formula  symmetry  system  expt.  functional  remark  result
Mn1 Te2  No. 63  -  Mn1 Te2 (pyrite, Pa-3): ordered moment 5 μB (for Mn)  rVV10  -  density of states within about 0.4 eV of the Fermi level 0.328 states/eV per atom; largest spin moment on one atom 3.135 μB
Ag2 La1 Si2(100) surface  No. 139  8.5 Å thick film  -  DFT-LDA  -  work function 4.11 eV
C2 S1 Zr3  No. 194  Si_C center, 1/16 substitution  -  r2SCAN+SOC  -  substitution energy 2.52 eV
ordered In0.5Al0.5Te(11-20) surface  No. 160  6.1 Å thick film  -  r2SCAN meta-GGA  -  mean distance to the nearest neighbour 2.765 Å; distance between the film's outermost nuclei 4.976 Å; shortest distance between two atoms 2.586 Å
Cu2 Hg1 S2 Se2 Si1  No. 5  Si_Cu^× center, 32 atoms per supercell, pure elements as reference  -  r2SCAN meta-GGA  -  defect formation energy 2.73 eV
Ag6 Al1 Cu5  No. 38  V_Ag^× center (next to 6 Ag and 6 Cu), 36 atoms per supercell, pure elements as reference  -  OFR2  doubtful: it includes the strain energy of another functional's geometry  defect formation energy 1.03 eV
Al1 Cr7 Ta3 V1  No. 156  v_Cr^× center (site 2 of 3), periodic cell with 36 atoms  -  r2SCAN meta-GGA  -  mean outward shift of the defect site's first shell of neighbours -0.101 Å; largest shift of a host atom 0.164 Å
BaCaMn2O5  P4/mmm  -  -  r2SCAN+rVV10  not the ground state  density of states within about 0.4 eV of the Fermi level 0.172 states/eV per atom; spin polarisation near the Fermi level 99.30 %; largest spin moment on one atom 3.452 μB
As1 Ba2 Ge1 N1  No. 11  -  -  optPBE-vdW  doubtful: it includes the strain energy of another functional's geometry  energy of formation -0.83 eV/atom
Cu1 Ir1  -  (110)-oriented film, ~8 Å thick ({110} of the parent tetragonal lattice)  -  DFT (PBEsol)  -  lattice constant a 3.825 Å; lattice constant b 7.007 Å; mean distance to the nearest neighbour 2.513 Å; height between the outermost atoms 5.628 Å
Ca5 In4 Zn1(110) surface  No. 123  8.0 Å thick film  -  DFT (PBEsol)  doubtful: the cells may differ in a second way, such as a distortion that only some of them made, so their differences needn't come from the stated change  work function 3.45 eV
Br3 Cs1 K2  No. 71  -  -  HSE06 hybrid DFT  -  mean electron mass 0.39 m_e
Rh3 Zn1  No. 139  Hg_Zn center, 1/8 substitution  -  r2SCAN meta-GGA  -  density of states within about 0.4 eV of the Fermi level 0.847 states/eV per atom
Au3Ag2Sn2  C2/m  (110) surface, 7.6 Å film  -  WC  doubtful: the cells may differ in a second way, such as a distortion that only some of them made, so their differences needn't come from the stated change  density of states within about 0.2 eV of the Fermi level 0.314 states/eV per atom
Ti2 W1  No. 11  -  -  N12  -  density of states within about 0.2 eV of the Fermi level 1.490 states/eV per atom
Al1 Ga3 N3 P1  No. 6  O_N center (site 1 of 3), 1/12 substitution  -  SevenNet-0 (machine-learned potential)  -  substitution energy -2.05 eV
Pt3TeS2Se3  Cm  sheet, 3 layers  -  DFT-LDA  doubtful  electron affinity 4.62 eV
Hf1 Pd1 Zn2(110) surface  No. 216  6.7 Å thick film  -  MS-PBEl  -  work function 4.00 eV
MgAl2GeN4  I-42m  (100) surface, 9.0 Å film  -  DFT-LDA  doubtful: it includes the strain energy of another functional's geometry  surface energy 3.81 J/m2
Au1 Ba2 Cu1  -  (11-20)-oriented film, slab thickness of about 9 Å  -  HSE06 hybrid DFT  doubtful: this k-mesh is coarse for a metal  work function 2.54 eV
C1 Si3 Sn2(010) surface  No. 8  7.7 Å thick film  -  DFT-LDA  -  work function 4.80 eV
Br6 Sr1 Th1  No. 51  freestanding sheet, 2 layers thick  -  r2SCAN+D3(BJ)  -  mean electron mass 8.39 m_e
Cd2 Hg1 Te3  -  (100)-oriented film, approximately 14 Å in thickness, {11-20}-oriented with respect to the parent hexagonal axes  -  HISS  -  computed band gap 2.06 eV
TiTa2Mo6  P-31m  -  -  PET-MAD-S 1.6 (machine-learned potential)  -  elastic constant C44 92.08 GPa; Poisson's ratio (Hill average) 0.300; longitudinal speed of sound in a polycrystal 5.128 km/s; transverse speed of sound in a polycrystal 2.741 km/s; elastic Debye temperature 360.3 K
Rb2TeSe2  Cmc21  -  -  r2SCAN meta-GGA  -  computed smallest direct gap 1.077 eV
C1 Nb2(010) surface  No. 62  6.1 Å thick film  bulk NbC0.5 (alloy, orthorhombic): band gap 0 eV (a metal, no gap)  r2SCAN+SOC  -  computed band gap 0.00 eV
Al3 Mg2 Rh1  No. 194  -  -  HSE06 hybrid DFT  doubtful: it includes the strain energy of another functional's geometry  energy of formation -0.52 eV/atom
V1 W1  No. 221  B_i^× center, periodic cell with 32 atoms  -  r2SCAN meta-GGA  -  density of states within about 0.4 eV of the Fermi level 0.785 states/eV per atom
I8 Li4 Pb1 Sn1  No. 2  -  -  HSEsol  -  computed band gap 2.62 eV
Co2Ge  Pnma  -  -  HSE06 hybrid DFT  -  density of states within about 0.4 eV of the Fermi level 0.211 states/eV per atom; spin polarisation near the Fermi level 6.19 %; largest spin moment on one atom 1.674 μB
SrYAgSe3  P21/m  (001) surface, 8.9 Å film  -  r2SCAN meta-GGA  -  electron affinity 3.41 eV
Sc4IrCu2Zn  R-3m  -  -  DFT (PBEsol)  -  density of states within about 0.4 eV of the Fermi level 0.693 states/eV per atom